compound	case	method	remark	result
silicon replacing aluminum paired with carbon replacing nitrogen at the 180-degree domain wall on (10-10) in wurtzite AlN	zigzag polarity-inversion boundary IDB*, defect charge 0, crystal coordinates (0.333, 0.667, 0) and (-0.333, 0.333, 0) on the nonpolar parent's axes, one defect per 93 Å² of interface	r²SCAN+rVV10	-	shortest Si bond length at the most stable site at the domain wall 1.78 Å; net atomic charge of Si from Bader analysis, most stable site at the DW 3.10 e; shortest C bond length at the most stable site at the domain wall 1.78 Å; net atomic charge of C from Bader analysis, most stable site at the DW -3.05 e; minimum Si bond length in the lower-energy domain 1.78 Å; net Bader charge of Si in the lower-energy domain 3.08 e
gas-phase dissociative ionization e⁻ + TeCl(OMe) → TeCl⁺ + OCH3 + 2 e⁻	-	PBE0-D3(BJ)//ωB97X-D3(BJ)	not checked against measurements	thermochemical onset at 0 K 10.90 eV
hydroxylated α-cristobalite SiO2(101) (single silanols, 4.9 OH/nm²)	band of the Si-O stretch of OH bonded to Si (mixed with the bend of OH bonded to Si; motion of the slab's own bonds; the lower in wavenumber of 2 such; 2 modes per cell) at the reacting site before the step O-MoCl4* + H2O → O-MoCl3(OH)* + HCl (earlier: MoCl5 binds at O-H and loses Cl as HCl), simulation cell of 1.6 nm²	rev-vdW-DF2	-	mean internuclear distance r of the bonds taking part in the stretch 1.640 Å
Ge (Fd-3m) with Sn on 1.85% of the Ge sites (8.1×10²⁰ cm⁻³)	periodic array of neutral dopants, at the undoped r2SCAN lattice, no spin-orbit coupling, conduction band edge taken at L	r2SCAN	not checked against measurements	CBM-referenced Gamma-valley energy of the dopant-free host -0.062 eV; dopant-induced change in the offset of the zone-center conduction valley from the band edge -0.011 eV; conduction valley offset ΔE_Δ from the band edge at k/k_X = 0.81 in the undoped crystal 0.346 eV; Δ(E_valley − E_c), doped minus undoped, for the CB valley at 0.81 of Γ→X -0.023 eV
Sc,F-codoped t-Hf0.5Zr0.5O2 (P42/nmc) with 6.25% Sc on the cation sublattice and 3.12% F on the anion sublattice	stress-free, Hf15Zr15Sc2O62F2 SQS supercell, one configuration	LDA	not checked against measurements	computed bandgap energy (counting any defect levels) 4.16 eV
a-InGaZnO4 surface, OH coverage 6.9 nm⁻²	etch step *In + *OH + HI(g) → *In-I + H2O(g) (HI turning OH into H2O, with its I going to In), cell area 1.16 nm²	HSE06-D3(BJ)//r²SCAN+rVV10	not checked against measurements; a better way to the gas may need less; one patch of a glass that a learned potential made; the surface is metastable, as it has a lower form	energy to desorb the gaseous product 0.46 eV
*CH2CHCH → *CHCHCH + *H on the N/Ti-terminated TiN(100) facet	-	rev-vdW-DF2	not checked against measurements	reaction energy for separately adsorbed reactants and products 1.02 eV
pristine (001) facet of β-phase Mo2N	surface N atom (bonded to 5 Mo; level with the surface's top heavy atom; one of 8 alike)	RPBE ΔSCF on r²SCAN+rVV10 geometries	its lab check passed, but had no case like this	E_B(N 1s) (E_F = 0, calibrated to one experimental line) 397.82 eV; N 1s binding energy shift relative to the substrate peak -0.37 eV
amorphous Ta2O5 surface bearing 4.7 OH groups per nm²	reaction [C4H9O3P]H* + Hf(NMe2)4 → [C4H9O3P]Hf(NMe2)3* + HNMe2 (Hf(NMe2)4 = tetrakis(dimethylamido)hafnium) at a full inhibitor layer of butylphosphonic acid (bound by BuPO3H2 + OH* → PC4H10O3* + H2O; 4.7 per nm²), supercell area of 1.27 nm²	optB88-vdW//r²SCAN+rVV10	not checked against measurements; an unconfirmed saddle; one patch of a glass that a learned potential made; the slab has a lower form	E_TS relative to the separated reactants 0.01 eV; activation barrier from the adsorbed state 1.00 eV
formation of Al(N(CH3)2)I* and N(CH3)2* from Al(N(CH3)2)2I* on the Al-terminated (110) facet of γ-phase TiAl	-	harmonic transition-state theory on optB88-vdW//rev-vdW-DF2	the same calculation in rev-vdW-DF2 missed its lab check on barriers	log10(k_1/s⁻¹), forward step, T = 200 °C 5.2; log10(k_1/s⁻¹), forward step, T = 300 °C 6.6; log10(k_1/s⁻¹), forward step, T = 400 °C 7.6; log10 k_b (s⁻¹ per site, unit coverages) at 300 °C 6.4; log10 γ at 300 °C, γ = reaction probability per gas-surface collision 0.0
gaseous Hf(EtCp)(NMe2)2	name: bis(dimethylamido)(ethylcyclopentadienyl)hafnium	ωB97X-D3(BJ)	-	ZPE correction 8.300 eV
Pd(111) + 1.3 H/nm² (adsorbed on the bare surface)	cell area 0.79 nm²	r²SCAN+rVV10	from a provisional projection; its electronic state is in doubt; r2SCAN+rVV10's magnetism here may be an artefact	mean H–Pd pair ICOHP at the fcc adsorption site (added H coordinated by 3 Pd) -1.70 eV; H–Pd bond order ⟨ICOBI⟩ for added H with 3-fold Pd coordination in an fcc hollow 0.25